r²SCAN+U run on Nd₂CoS₂O₁₄Te₂ in P-1 finished: mean on site force constant (Nd) = 208 N/m, mean on site force constant (Co) = 187 N/m, mean on site force constant (Te) = 489 N/m, mean on site force constant (S) = 1226 N/m, mean on site force constant (O) = 297 N/m
DFT (r2SCAN) run on Al₃GaP₄ in P-43m, temp. 300 K finished: lattice thermal conductivity = 49 W/(m K), isotopically pure lattice thermal conductivity = 50 W/(m K), lattice thermal conductivity in 100 nm grains = 18 W/(m K), lattice thermal diffusivity = 29 mm²/s, isochoric heat capacity = 1.68 MJ/(m³ K), heat capacity weighted anharmonic linewidth percent of frequency = 0.36
DFT (r2SCAN) run on Ge3(PO4)F3 in P1 (remark: signs depend on the cell's orientation) finished: piezoelectric stress coefficient (e21) = 0.17 C/m², piezoelectric stress coefficient (e22) = -0.26 C/m², piezoelectric stress coefficient (e23) = 0.19 C/m², piezoelectric stress coefficient (e24) = 0.11 C/m², piezoelectric stress coefficient (e25) = 0.19 C/m², piezoelectric stress coefficient (e26) = -0.35 C/m²
hybrid DFT (HSE06) run on Ga₄AsP₃ in P-43m, P 2p3/2 core level finished: binding energy from the valence band top = 128.09 eV